Calculated properties

According to rev-vdW-DF2, cyclo[C(C(C)(CH3))CCC(CH2)CHCH]* + O* → cyclo[C(C(C)(CH3))CCC(CH)CHCH]* + OH* on Ru(0001) (remark: not checked against measurements) has a ΔE_rxn (species adsorbed separately) of 1.10 eV.
At the PBE0-D3(BJ)//ωB97X-D3(BJ) level, the gas-phase ion-pair formation e⁻ + GaPhCl2 → GaPhCl⁺ + Cl⁻ + e⁻ (remark: not checked against measurements) shows an E_th (thermochemical, 0 K) of 7.62 eV.
At the ωB97M-V/SMD//B3LYP-D4 with no outer waters level, the formation of [Pt(NH2OH)(H2O)3]²⁺ from [Pt(H2O)4]²⁺ and NH2OH in aqueous solution with release of H2O (ligand, in any protonation state: hydroxylamine) (remark: this method missed its lab check; the method's mean absolute error on like measurements is 8.1 log units) shows a log10 of the association constant at 25 °C of 13.2 and a standard molar Gibbs energy of reaction at 25 °C of -75.2 kJ mol⁻¹.
According to HISS, interstitial hydrogen in amorphous indium gallium zinc oxide (In:Ga:Zn = 5:1:6) (simulation cell of 162 atoms, sample ID 3) (remark: a learned potential made the glass; the activation energy is too high, to judge by measurements; the highest saddle's energy is only estimated) has a percolation barrier for migration, referenced to the deepest site, charge +1 of 1.18 eV.
According to ωB97X-D3(BJ), gaseous V(NH2)2 (name: diamidovanadium) has a Hirshfeld charge on V of 0.40 e, a charge on each amido ligand (Hirshfeld) of -0.20 e, a Hirshfeld ρ_s(V) of 2.98 and an integrated Hirshfeld spin density on each amido ligand of 0.01.
At the transition-state theory on ωB97M-V//r2SCAN+rVV10 level, the reaction N-H* + Ru(dmpd)2 → N-Ru(dmpd)* + Hdmpd (Ru(dmpd)2 = bis(2,4-dimethylpentadienyl)ruthenium) at a full inhibitor layer of acetylacetone (enol) (bound by Hacac + NH2* → C5H7O2* + NH3; 3.4 per nm²) on a-Si3N4 slab terminated by NH2 (4.3 nm⁻²) and NH (4.3 nm⁻²) (supercell area 1.16 nm², p_gas = 10 Pa) (remark: not checked against measurements; from a constrained structure, not a true saddle; its edge-sharing tetrahedra may be unusually reactive; one patch of a glass that a learned potential made; the slab has a lower form; with estimated vibrations) shows a common logarithm of the forward reaction rate coefficient (per second, from the adsorbed state) at 250 °C of -83.4.
At the r2SCAN+rVV10 level, the reaction OH* + phenol → OPh* + H2O on SiOCH, modeled as methylated amorphous SiO2 with 2.8 Si-CH3 and 1.4 OH per nm² (supercell area of 1.45 nm²) (remark: one patch of a glass that a learned potential made; the slab may have a lower form) shows a d_Si-O (new bond, product state) of 1.62 Å.
At the B2GP-PLYP-D3(BJ)//ωB97X-D3(BJ) level, gaseous SiO(OH)2 (name: dihydroxooxosilicon) (remark: not checked against measurements) shows an ionization energy without geometry relaxation of 11.09 eV, an AIE of 10.42 eV, an adiabatic EA of 0.55 eV and a vertical detachment energy of the anion of 1.78 eV.
According to r2SCAN-D4/SMD//B3LYP-D4 with no outer waters and a literature proton hydration energy, the aqueous half-reaction [Pt(OH)4(H2O)2] + 2 e⁻ ⇌ [Pt(OH)4]²⁻ + 2 H2O (remark: the same calculation in ωB97M-V/SMD missed its lab check; the method's mean absolute error on like measurements is 0.26 V) has an E°_red (vs. SHE) of 0.13 V.
At the transition-state theory on rev-vdW-DF2//r2SCAN+rVV10 level, the reaction RuO4 → RuO3* + O* at a full inhibitor layer of bis(dimethylamino)dimethylsilane (bound by SiMe2(NMe2)2 → SiC4H12N* + C2H6N*; 1.1 per nm²), less one molecule per cell, on bare TiN(100) surface (supercell area 1.78 nm², p_gas = 10 Pa) (remark: not checked against measurements; from a constrained structure, not a true saddle; its electronic state is in doubt; other bonds change too; with estimated vibrations) shows a log10 of the rate constant of the reverse reaction in s⁻¹ at 250 °C of -2.2 and a decadic logarithm of the reaction probability per incident molecule at 250 °C of 0.0.
At the harmonic transition-state theory on rev-vdW-DF2 level, the reaction TiCl4* + Si* → TiCl3* + SiCl* on Si-terminated TiSi(210) (axes b < c < a) (remark: this method missed its lab check on barriers; a lower minimum lies just before the saddle) shows a common logarithm of the rate constant of the forward reaction in s⁻¹ per site, at 200 °C and unit coverages of 3.3, a common logarithm of the rate constant of the forward reaction in s⁻¹ per site, at 300 °C and unit coverages of 4.9 and a common logarithm of the rate constant of the forward reaction in s⁻¹ per site, at 400 °C and unit coverages of 6.0.
At the r2SCAN on HSE06 geometries level, Cr_Ga in GaN (gallium(III) nitride) (charge +1, spin 1, about C3v symmetry, nucleus: Ga with 4 N at 1.94 to 1.99 Å, 3.2 Å from the atom with the most spin, mean of 3 alike) (remark: the isotropic part lacks core polarization; in a test radical the isotropic part was over 25% off the all-electron value) shows a ⁶⁹Ga isotropic hyperfine coupling of 26.5 MHz and a dipolar hyperfine coupling T(⁶⁹Ga) (A∥ = A_iso + 2T) of 1.59 MHz.
At the r2SCAN+rVV10 level, a Si atom (in SiH; bonded to H, and to 4 W of the surface) of reacted SiH2I2 (split into SiH2 (on W) and 2 × I (on W)) on adsorbate-free W(110) (adsorbed at an areal density of 0.88/nm²) (remark: other products may be lower) shows a d_Si-H of 1.49 Å, a distance from Si to the nearest surface W atom of 2.45 Å, a d_max(Si–W_surf) of 3.05 Å and a height h above the top non-H atom of the adsorbate-free slab of 1.9 Å.
According to r2SCAN with HSE06 band edges + a polaron self-interaction correction, F on O's site in ferroelectric LiNbO3 (R3c) (remark: such peaks were too low in GaN; this method missed its lab check on levels) has a PL band maximum ħω_max for radiative capture of a VBM hole in charge state 0 of 3.69 eV.
At the r²SCAN level, t-ZrO2:Al (P42/nmc) with 6.25% Al on the cation sublattice and 1.56% charge-compensating V_O on the O sublattice (polar-phase (111) in-plane lattice, ε_∥ = -1%, this phase in its lowest-energy epitaxial orientation, single quasirandom Zr30Al2O63 supercell) (remark: not checked against measurements) shows a mean high-frequency relative permittivity of 4.92.
According to binary-encounter-Bethe (BEB) theory on Hartree-Fock orbitals with an ωB97M-V threshold, gaseous Ru(CO)3(NCMe) (name: (acetonitrile)tricarbonylruthenium) (remark: not checked against measurements; Hartree-Fock's electronic state may differ from DFT's) has a total electron-impact ionization cross section Q_ion(8 eV) of 0.166 Å², a total electron-impact ionization cross section Q_ion(10 eV) of 0.895 Å², a total electron-impact ionization cross section Q_ion(12 eV) of 1.90 Å², a total electron-impact ionization cross section Q_ion(15 eV) of 3.26 Å², a total electron-impact ionization cross section Q_ion(20 eV) of 6.41 Å² and a total electron-impact ionization cross section Q_ion(30 eV) of 12.4 Å².
According to r2SCAN+rVV10, the reaction O-[C3H9Si]* + MoO2Cl2 → O-MoOCl2(O[C3H9Si])* at a full inhibitor layer of (dimethylamino)trimethylsilane (bound by SiMe3(NMe2) + H* → SiC3H9* + C2H7N; 2.7 per nm²) on model native oxide of Mo: a-MoO3, 4.1 OH nm⁻² (supercell area of 1.46 nm²) (remark: not checked against measurements; from a constrained structure, not a true saddle; one patch of a glass that a learned potential made) has a ΔE_TS (vs. separated reactants) of 0.41 eV and an activation barrier relative to the adsorbed state of 0.93 eV.
At the PBE0-D3(BJ)/SMD//B3LYP-D4 with 12 explicit outer waters level, the addition of NH3 to [Sn(NH3)2(H2O)2]²⁺ to form [Sn(NH3)3(H2O)2]²⁺ in aqueous solution (remark: the same calculation in ωB97M-V/SMD missed its lab check; the method's mean absolute error on like measurements is 2.2 log units) shows a log10 of the association constant at 25 °C of 2.4.
According to r2SCAN+rVV10, a C atom (bonded to H, N and 2 C; one of 2 alike) of gaseous (di-sec-butylamino)silane (SiH3(NsBu2)) (isolated molecule) has a d_C-H of 1.10 Å, a d_C-N of 1.47 Å and an interatomic distance between bonded C atoms of 1.53 Å.
At the r²SCAN level, a Ga atom (bonded to 5 O; 3.94 Å from the defect) at interstitial H (charge +1; as a hydroxyl; nearest metals In at 2.5 Å, Zn at 2.7 Å, In at 2.8 Å, Ga at 2.9 Å and In at 3.1 Å) in amorphous 2:1:2 indium-gallium-zinc oxide (remark: such values missed their lab check; a learned potential made the glass) shows a quadrupole interaction constant C_Q of the ⁷¹Ga nucleus of 12.2 MHz and an asymmetry η_Q of the quadrupole coupling tensor of 0.82.
At the r2SCAN+SOC level, Ni2TaTe3 (P21/m) (relaxed using the r2SCAN functional, b the shortest axis and c the longest) (remark: without dispersion, so weakly bound layers or chains may lie too far apart) shows a ρλ (constant λ, from direction-averaged σ) of 47.4 ×10⁻¹⁶ Ω m².
At the HSE06 ΔSCF on r2SCAN+rVV10 geometries level, a surface Al atom (bonded to 3 O, and to C of the adsorbate; 0.4 Å above the adsorbate-free surface's top heavy atom) beside intact adsorbed pyrrole on clean (0001) face of Al2O3 in the alpha phase (adsorbed at an areal density of 0.73/nm²) (remark: its calibration, in a metal, may not carry over) shows a binding energy E_b of the aluminum 2p3/2 level with respect to the vacuum level of the surface without adsorbates (calibrated to one measured line) of 78.25 eV.
At the CCSD(T)//PBE0-D3(BJ) level, the gas-phase reaction GeH3(iPr) → GeH2 + C3H8 (remark: the same calculation in ωB97M-V missed its lab check) shows a single-step enthalpy barrier at 298 K of 239.8 kJ mol⁻¹.
According to B2GP-PLYP-D3(BJ)//ωB97X-D3(BJ), the gas-phase dissociative electron attachment e⁻ + PtMe(cod) → PtMe⁻ + cod (cod: 1,5-cyclooctadiene) (remark: not checked against measurements) has an E_th (thermochemical, 0 K) of 0.80 eV.